DFT results

gas-phase dissociative ionization e⁻ + SnH3(SiMe3) → SnH3⁺ + SiMe3 + 2 e⁻ by ωB97M-V//ωB97X-D3(BJ) (remark: not checked against measurements) -> thermodynamic threshold energy at 0 K 10.55 eV
GaAs (space group F-43m), Ge on Ga's site at the intrinsic stacking fault on (111), charge +1, relative to its site in the bulk on the polar fault's lower-energy side by HSE06 on r²SCAN geometries (VASP) (remark: not checked against measurements; uncertain by about 0.005 eV from the potential step across the fault) -> site energy ΔE in a hexagonal (h) stacking environment, 0.4 Å from the centre of the planar defect towards the cation-terminated face -0.004 eV, site energy at 2.9 Å from the fault center toward the anion face (hexagonal stacking) 0.005 eV, segregation energy in a cubic-stacked layer 3.7 Å from the fault centre towards the cation face -0.007 eV
CpRu(CO)2CH3/H<sub>2</sub>O thermal ALD process for Ru on Ru(0001), doses: 10 Pa for 2 s then 100 Pa for 10 s, with 5 s purges by a mean-field microkinetic model on r²SCAN+rVV10//rev-vdW-DF2 (worse than guessing on published processes) (remark: this model missed its lab check; the model has no sink for the precursor's carbon, so any that stays limits growth) -> lower limit of the ALD temperature window (scanned from 50 to 400 °C) 375 °C
gaseous Ti(C5Me5)(OMe), name: methoxo(pentamethylcyclopentadienyl)titanium by r²SCAN-D4//ωB97X-D3(BJ) (remark: the singlet is spin-contaminated, so the true gap is probably about twice this) -> E<sub>el</sub>(S = 0) − E<sub>el</sub>(S = 1) 0.35 eV
gas-phase reaction MoCp(allyl)(CO)2 + NH3 → MoCp(NH2)(CO)2 + propene by CCSD(T)//PBE0-D3(BJ) (remark: not checked against measurements) -> reaction enthalpy ΔH<sub>r</sub> at T = 298 K 71.4 kJ mol⁻¹
reactant complex of the gas-phase protolysis WH2Cp2 + CH3OH → WH(CH3O)Cp2 + H2, spin singlet by ωB97X-D3(BJ) -> distance between the W and H atoms whose bond is broken in the reaction 1.71 angstrom, Mayer bond index of the W-H bond that the reaction cleaves 0.88, distance between the H and O atoms whose bond is broken in the reaction 0.98 angstrom, Mayer bond index of the H-O bond that the reaction cleaves 0.93, W-O bond distance (bond that forms during the reaction) 3.69 angstrom, bond order (Mayer) of the W–O bond formed on going from reactants to products 0.00
clean (110)-oriented RuAl surface, In atom (bonded to 3 C, and to Al and 2 Ru of the surface) of intact adsorbed InMe3, θ = 1.00 nm⁻² by r²SCAN+rVV10 (remark: at best metastable, as a reacted form is lower) -> shortest In-C bond distance 2.18 angstrom, maximum In–C bond length 2.26 angstrom, In–Al bond length to the surface 2.68 angstrom, shortest In–Ru bond length to the surface 3.00 angstrom, longest adsorbate–surface In–Ru bond 3.01 angstrom, z coordinate relative to the highest non-hydrogen atom of the slab without adsorbate 2.3 angstrom
O diffusion along the Σ13 (431)[-111] symmetric tilt grain boundary in bcc Mo by PBEsol (remark: the same calculation in r2SCAN missed its lab check) -> interstitial O migration energy along [-111] 0.81 eV, interstitial O migration energy along [2-57] 1.47 eV